Simulation summary

Calculations on an extra Mo atom in amorphous GeSe (charge +3, Fermi level at mid-gap, mean over cells' lowest sites) with r2SCAN+rVV10 on r2SCAN geometries (remark: not checked against measurements; a learned potential made the glass) yield an incorporation energy with respect to bulk Mo of 1.19 eV and an incorporation energy relative to an isolated Mo atom of -4.80 eV. Calculations on aluminum-site gallium in PtAl<sub>2</sub> (Fm-3m, no. 225) (rich limits from the elemental reference phases or the onset of spontaneous vacancy formation, neglecting secondary compound phases) with PBEsol on r2SCAN geometries (remark: not checked against measurements) yield a defect formation energy of dissolved Ga, Pt-rich chemical potentials, bulk Ga reference of -0.90 eV and a defect formation energy of dissolved Ga, Al-rich chemical potentials, bulk Ga reference of 0.40 eV. Calculations on an extra Co atom in amorphous SrTiO3 (charge 0, mean over cells' lowest sites) with HSE06 on r2SCAN geometries (remark: not checked against measurements; a learned potential made the glass) yield an incorporation energy relative to an isolated Co atom of -1.39 eV. With HSE06 on r2SCAN geometries, we obtain for a single Be atom inserted into an organosilicate glass network (SiCOH) with a 2:3 ratio of methyl groups to Si atoms (q = 0, ensemble mean over amorphous models, lowest-energy site in each) (remark: not checked against measurements; the glass is a bond-switching model) an incorporation energy relative to an isolated Be atom of -2.68 eV. With DD-PBE0 on r2SCAN geometries, we obtain for an extra W atom in OSG (SiCOH) in which one quarter of the bridges are CH<sub>2</sub> (net charge +1, Fermi energy at midgap, cell average over ground-state sites) (remark: not checked against measurements; the glass is a bond-switching model; this method may prefer other sites) an incorporation energy relative to an isolated W atom of -1.87 eV. With r2SCAN+rVV10 on rescaled r2SCAN geometries, we obtain for the bound F–vacancy pair, with the vacancy on the C site, in HfC (Fm-3m, no. 225) (relative to the defect-free crystal, F adjacent to 6 Hf, HF as F source and H<sub>2</sub> as by-product, pure C as reservoir for the removed C) (remark: not checked against measurements) a solution energy without ZPE correction of -0.59 eV and an impurity solution energy after r2SCAN zero-point correction of -0.66 eV. Calculations on an interstitial silicon atom in W<sub>2</sub>N (I4<sub>1</sub>/amd, no. 141) with r²SCAN (remark: not checked against measurements; the host's order may not be its lowest; the ideal crystal is unstable in this method; a lower, disordered structure isn't counted) yield a heat of solution of Si from bulk silicon of 4.60 eV. Calculations on an interstitial yttrium atom in Ta<sub>5</sub>N<sub>6</sub> (P6<sub>3</sub>/mcm, no. 193) with optB86b-vdW on r2SCAN geometries (remark: not checked against measurements) yield a heat of solution of Y from bulk yttrium of -0.35 eV. Calculations on silicon-site antimony in IrSi (Pnma, no. 62) (rich limits from the elemental reference phases or the onset of spontaneous vacancy formation, neglecting secondary compound phases) with r²SCAN (remark: not checked against measurements) yield a defect formation energy of dissolved Sb, Ir-rich chemical potentials, bulk Sb reference of -0.03 eV and a defect formation energy of dissolved Sb, Si-rich chemical potentials, bulk Sb reference of 1.43 eV. With RPBE on r2SCAN geometries, we obtain for titanium-site antimony in TiAl<sub>3</sub> (I4/mmm, no. 139) (rich limits from the elemental reference phases or the onset of spontaneous vacancy formation, neglecting secondary compound phases) (remark: not checked against measurements) a defect formation energy of dissolved Sb, Ti-rich chemical potentials, bulk Sb reference of 3.35 eV and a defect formation energy of dissolved Sb, Al-rich chemical potentials, bulk Sb reference of 1.80 eV. With r2SCAN+rVV10 on rescaled r2SCAN geometries, we obtain for the bound B–vacancy pair, with the vacancy on the Ti site, in Ti<sub>2</sub>N (P4<sub>2</sub>/mnm, no. 136) (relative to the defect-free crystal, B adjacent to 1 N, B<sub>2</sub>H<sub>6</sub> as B source and H<sub>2</sub> as by-product, pure Ti as reservoir for the removed Ti) (remark: not checked against measurements) a solution energy without ZPE correction of 4.29 eV and an impurity solution energy after r2SCAN zero-point correction of 3.95 eV. Calculations on silicon-site niobium in NiSi<sub>2</sub> (Fm-3m, no. 225) with PBEsol on r2SCAN geometries (remark: not checked against measurements) yield a dissolution energy of Nb with elemental bulk Nb and Si as reference states of 0.83 eV. With PBEsol on r2SCAN geometries, we obtain for aluminum-site antimony in AuAl<sub>2</sub> (Fm-3m, no. 225) (rich limits from the elemental reference phases or the onset of spontaneous vacancy formation, neglecting secondary compound phases) (remark: not checked against measurements) a defect formation energy of dissolved Sb, Au-rich chemical potentials, bulk Sb reference of 0.56 eV and a defect formation energy of dissolved Sb, Al-rich chemical potentials, bulk Sb reference of 1.24 eV. Calculations on one N2 molecule in amorphous phase of CaMgSi<sub>2</sub>O<sub>6</sub> (guest in the most stable position of one cell, its centre 2.09 Å from the nearest atom of the empty glass, nearest guest–host pair N–O at 2.60 Å) with r2SCAN on r2SCAN+rVV10 geometries (remark: not checked against measurements; a learned potential made the glass; bonds of the glass change) yield an insertion energy (from the gas phase, negative when bound) of 0.90 eV. Calculations on an interstitial iron atom in Mo<sub>3</sub>Si (Pm-3n, no. 223) with RPBE on r2SCAN geometries (remark: not checked against measurements) yield a heat of solution of Fe from bulk iron of 4.53 eV. Calculations on interstitial Os in ZrSi2 (Cmcm) with optB86b-vdW on r2SCAN geometries (remark: not checked against measurements) yield a heat of solution of Os from bulk osmium of -0.04 eV. Calculations on Pd_i in amorphous Ta<sub>2</sub>N (geometry-optimized from the largest cavities, site average) with PBEsol on r2SCAN geometries (remark: not checked against measurements; a learned potential made the glass; the glass settled further at some sites) yield an incorporation energy with respect to bulk Pd of -0.54 eV. Calculations on the bound S–vacancy pair, with the vacancy on the Sc site, in ScAl (Pm-3m, no. 221) (S coordinated by 7 Sc and 3 Al, one Al displaced from its site onto the Sc sublattice, vacancy formation energy included, S from H<sub>2</sub>S with H<sub>2</sub> as by-product, removed Sc referenced to elemental Sc) with RPBE on rescaled r2SCAN geometries (remark: not checked against measurements) yield a solution energy without ZPE correction of 0.63 eV and an impurity solution energy after r2SCAN zero-point correction of 0.54 eV. Calculations on interstitial Fe in IrO2 (P42/mnm) with r²SCAN (remark: not checked against measurements) yield a heat of solution of Fe from bulk iron of 1.63 eV. Calculations on Br trapped at a vacancy of Al in Ni2Al3 (P-3m1) (the lowest of the inequivalent Al sites, Br next to 5 Ni and 3 Al, including the vacancy's formation, Br taken from Br2 gas, removed Al referred to the pure element) with r²SCAN (remark: not checked against measurements) yield a solution energy without ZPE correction of 3.24 eV and a zero-point-corrected energy of solution ΔE<sub>sol</sub> of 3.25 eV. With PBEsol on r2SCAN geometries, we obtain for carbon-site gold in ZrC (Fm-3m, no. 225) (rich limits from the elemental reference phases or the onset of spontaneous vacancy formation, neglecting secondary compound phases) (remark: not checked against measurements) a defect formation energy of dissolved Au, Zr-rich chemical potentials, bulk Au reference of 2.76 eV and a defect formation energy of dissolved Au, C-rich chemical potentials, bulk Au reference of 3.72 eV. Calculations on an interstitial oxygen atom in ZrB<sub>2</sub> (P6/mmm, no. 191) (energetically preferred site, O with 2 neighboring B, referenced to O<sub>2</sub> gas) with r²SCAN (remark: not checked against measurements) yield a solution energy without ZPE correction of 1.28 eV and a zero-point-corrected energy of solution ΔE<sub>sol</sub> of 1.36 eV. Calculations on interstitial I in Al (Fm-3m) (most stable site, I takes a site of Al and pushes that atom out, I next to 13 Al, host Al displaced off the lattice sites, I taken from HI with release of H2) with RPBE on rescaled r2SCAN geometries (remark: not checked against measurements; the small cell strains the interstitial, raising its energy) yield a solution energy without ZPE correction of 5.87 eV and an impurity solution energy after r2SCAN zero-point correction of 5.88 eV. With optB86b-vdW on r2SCAN geometries, we obtain for niobium-site antimony in NbC (Fm-3m, no. 225) (rich limits from the elemental reference phases or the onset of spontaneous vacancy formation, neglecting secondary compound phases) (remark: not checked against measurements) a defect formation energy of dissolved Sb, Nb-rich chemical potentials, bulk Sb reference of 4.79 eV and a defect formation energy of dissolved Sb, C-rich chemical potentials, bulk Sb reference of 4.66 eV.